Calculated properties

1. CoNi2Si6 (space group Immm), under biaxial strain of -1.5% in the (001) plane: r2SCAN density of states within about 0.2 eV of the Fermi level 0.123 states/eV per atom, energy relative to the unstrained cell 6.635 meV/atom, mean in-plane stress, positive in tension -5.814 GPa
2. Ru4HfTaSi4 (space group P4/mmm): SCAN density of states within about 0.2 eV of the Fermi level 0.444 states/eV per atom